First-principles data

We ran vdW-DF-cx on ordered Sr$_{0.25}$Ca$_{0.75}$Te$_{0.25}$S$_{0.75}$ (Amm2) and found that its energy of mixing from SrCa3S4 and SrCa3Te4 in the Cmmm structure is 61.78 meV/atom.